DFT results

PET-OMAD-S (machine-learned potential) predicts that CaZn2Al in R-3m has a shear modulus (VRH average) of 31.19 GPa, a Young's modulus E in the Hill approximation of 77.29 GPa, a C11 of 122.2 GPa, a C12 of 42.43 GPa, a C13 of 10.49 GPa and a C33 of 87.89 GPa.
PET-OMAD-S (machine-learned potential) predicts that KCu3SSe in P3m1, No. 156 has a shear modulus (VRH average) of 10.65 GPa, a Young's modulus E in the Hill approximation of 26.55 GPa, a C11 of 45.74 GPa, a C12 of 16.64 GPa, a C13 of 11.56 GPa and a C33 of 14.79 GPa.
PET-OMAD-S (machine-learned potential) gives CaMgGe in P63mc, No. 186 a shear modulus (VRH average) of 35.51 GPa, a Young's modulus E in the Hill approximation of 83.98 GPa, a C11 of 101.8 GPa, a C12 of 36.50 GPa, a C13 of 19.07 GPa and a C33 of 61.76 GPa.
PET-OMAD-S (machine-learned potential) predicts that GaAlNP in Pmc21 has a shear modulus (VRH average) of 63.42 GPa, a Young's modulus E in the Hill approximation of 160.9 GPa, a Hill-averaged Poisson ratio of 0.269, a H_V (empirical estimate) of 9.576 GPa, a longitudinal wave velocity of the polycrystalline aggregate of 7.158 km s⁻¹ and an isotropic aggregate V_S of 4.025 km s⁻¹.
PBEsol predicts that KHCl2 in I4/mcm, No. 140 has a shear modulus (VRH average) of 8.71 GPa, a Young's modulus E in the Hill approximation of 22.11 GPa, a C11 of 31.10 GPa, a C12 of 15.73 GPa and a C13 of 8.21 GPa.
PET-OMat-S (machine-learned potential) gives Cd2Zn6S5Se3 in P3m1, No. 156 a shear modulus (VRH average) of 24.89 GPa, a Young's modulus E in the Hill approximation of 65.43 GPa, a C11 of 92.31 GPa, a C12 of 42.98 GPa, a C13 of 35.98 GPa and a C33 of 115.2 GPa.
Stillinger-Weber (force field) gives Hg5S3SeTe in R3m, No. 160 a shear modulus (VRH average) of 18.99 GPa, a Young's modulus E in the Hill approximation of 51.31 GPa, a C11 of 81.75 GPa, a C12 of 45.59 GPa, a C13 of 42.93 GPa and a C33 of 91.47 GPa.
SevenNet-l3i5 (machine-learned potential) predicts that Ta2Os in P-3m1 has a shear modulus (VRH average) of 46.63 GPa, a Young's modulus E in the Hill approximation of 131.8 GPa, a C11 of 329.2 GPa, a C12 of 224.9 GPa, a C13 of 203.7 GPa and a C33 of 367.5 GPa.
rVV10 gives Hf2Ti2Se3S5 in P1, No. 1 a shear modulus (VRH average) of 24.26 GPa, a Young's modulus E in the Hill approximation of 60.13 GPa, a highest Γ-point phonon frequency of the simulation cell of 319.2 cm-1, a ΔH_mix relative to HfTiS4 (C2/c) and HfTiSe4 (C2/c) of 0.381 meV/atom and a Hill-averaged Poisson ratio of 0.239.
Experiment gives CsBr (Pm-3m) a shear modulus of 8.9 GPa (298 K, Hill average of single-crystal elastic constants, ultrasonic), a Young's modulus of 22 GPa, a C11 of 30 GPa (single crystal, 298 K, adiabatic), a C12 of 8.076 GPa (300 K), a C44 of 7.5 GPa (single crystal, 293 K, ultrasonic) and a Poisson's ratio of 0.266 (polycrystal, 293 K, Hill average computed from single-crystal elastic constants). PET-OMAD-S (machine-learned potential) predicts that CsCl-type CsBr has a shear modulus (VRH average) of 9.07 GPa, a Young's modulus E in the Hill approximation of 22.76 GPa, a C11 of 30.14 GPa, a C12 of 8.05 GPa, a C44 of 7.95 GPa and a Hill-averaged Poisson ratio of 0.254.
EAM (force field) gives Fe2Pt2Al in C2/m, No. 12 a shear modulus (VRH average) of 49.77 GPa, a Young's modulus E in the Hill approximation of 137.0 GPa, a Hill-averaged Poisson ratio of 0.376, a longitudinal wave velocity of the polycrystalline aggregate of 4.362 km s⁻¹, an isotropic aggregate V_S of 1.943 km s⁻¹ and a θ_D^el of 275.3 K.
PET-OMAD-S (machine-learned potential) gives VWCN in Pmn21 a shear modulus (VRH average) of 236.2 GPa, a Young's modulus E in the Hill approximation of 574.3 GPa, a Hill-averaged Poisson ratio of 0.216, a longitudinal wave velocity of the polycrystalline aggregate of 7.528 km s⁻¹, an isotropic aggregate V_S of 4.532 km s⁻¹ and a θ_D^el of 706.7 K.
PET-OMat-S (machine-learned potential) gives PtAu2Cu in Cmmm, No. 65 a shear modulus (VRH average) of 35.90 GPa, a Young's modulus E in the Hill approximation of 100.3 GPa, a Hill-averaged Poisson ratio of 0.397, a longitudinal wave velocity of the polycrystalline aggregate of 3.514 km s⁻¹, an isotropic aggregate V_S of 1.455 km s⁻¹ and a θ_D^el of 194.6 K.
MACE-MPA-0 (machine-learned potential) predicts that ScAgO in P4/nmm, No. 129 has a shear modulus (VRH average) of 27.20 GPa, a Young's modulus E in the Hill approximation of 69.75 GPa, a C11 of 98.70 GPa, a C12 of 62.19 GPa, a C13 of 35.61 GPa and a C33 of 54.93 GPa.
PET-MAD-S 1.6 (machine-learned potential) predicts that Ti3Zn6Si2Ge in C2/m has a shear modulus (VRH average) of 57.16 GPa, a Young's modulus E in the Hill approximation of 145.7 GPa, a highest Γ-point phonon frequency of the simulation cell of 324.7 cm-1, a ΔH_mix relative to TiZn2Si (P4/mmm) and TiZn2Ge (P4/mmm) of 0.749 meV/atom, a Hill-averaged Poisson ratio of 0.275 and a longitudinal wave velocity of the polycrystalline aggregate of 5.349 km s⁻¹.
PET-OMat-S (machine-learned potential) gives NiRh2Ga3 in P4/mmm, No. 123 a shear modulus (VRH average) of 40.62 GPa, a Young's modulus E in the Hill approximation of 112.5 GPa, a C11 of 197.5 GPa, a C12 of 129.8 GPa, a C13 of 155.2 GPa and a C33 of 185.1 GPa.
SevenNet-0 (machine-learned potential) gives Cu2ZnGeTe3S in Cm a shear modulus (VRH average) of 11.58 GPa, a Young's modulus E in the Hill approximation of 32.34 GPa, a highest Γ-point phonon frequency of the simulation cell of 276.9 cm-1, a ΔH_mix relative to Cu2ZnGeTe4 (I-42m) and Cu2ZnGeS4 (I-42m) of 25.97 meV/atom, a Hill-averaged Poisson ratio of 0.396 and a longitudinal wave velocity of the polycrystalline aggregate of 3.488 km s⁻¹.
r2SCAN gives rocksalt LaP in Fm-3m, No. 225 a shear modulus (VRH average) of 47.72 GPa, a Young's modulus E in the Hill approximation of 118.4 GPa, a C11 of 168.3 GPa, a C12 of 30.11 GPa, a C44 of 37.10 GPa and a highest Γ-point phonon frequency of the simulation cell of 222.4 cm-1.
PBEsol gives NaBiSSe in R3m, No. 160 a shear modulus (VRH average) of 23.87 GPa, a Young's modulus E in the Hill approximation of 59.80 GPa, a C11 of 84.24 GPa, a C12 of 25.40 GPa and a C13 of 24.35 GPa.
MACE-MPA-0 (machine-learned potential) predicts that MgPb2SnSe2S2 in P2/m, No. 10 has a shear modulus (VRH average) of 21.23 GPa, a Young's modulus E in the Hill approximation of 55.87 GPa, a highest Γ-point phonon frequency of the simulation cell of 220.4 cm-1, a Hill-averaged Poisson ratio of 0.316, a longitudinal wave velocity of the polycrystalline aggregate of 3.562 km s⁻¹ and an isotropic aggregate V_S of 1.848 km s⁻¹.
PET-OMat-S (machine-learned potential) predicts that Y2IrCuC in P4/mmm has a shear modulus (VRH average) of 57.63 GPa, a Young's modulus E in the Hill approximation of 148.3 GPa, a C11 of 203.7 GPa, a C12 of 32.78 GPa, a C13 of 53.51 GPa and a C33 of 422.9 GPa.
SevenNet-0 (machine-learned potential) predicts that MgHg2Zn3S6 in Cm, No. 8 has a shear modulus (VRH average) of 21.07 GPa, a Young's modulus E in the Hill approximation of 56.21 GPa, a Hill-averaged Poisson ratio of 0.334, a longitudinal wave velocity of the polycrystalline aggregate of 4.144 km s⁻¹, an isotropic aggregate V_S of 2.069 km s⁻¹ and a θ_D^el of 243.4 K.
PET-MAD-S 1.6 (machine-learned potential) gives Cd2Mg2SeS3 in C2 a shear modulus (VRH average) of 17.82 GPa, a Young's modulus E in the Hill approximation of 48.36 GPa, a Hill-averaged Poisson ratio of 0.357, a longitudinal wave velocity of the polycrystalline aggregate of 4.620 km s⁻¹, an isotropic aggregate V_S of 2.177 km s⁻¹ and a θ_D^el of 250.2 K.
PBEsol gives GaAl2Sb3 in C2221, No. 20 a shear modulus (VRH average) of 29.54 GPa, a Young's modulus E in the Hill approximation of 74.77 GPa, a Hill-averaged Poisson ratio of 0.266, a H_V (empirical estimate) of 4.460 GPa and a longitudinal wave velocity of the polycrystalline aggregate of 4.462 km s⁻¹.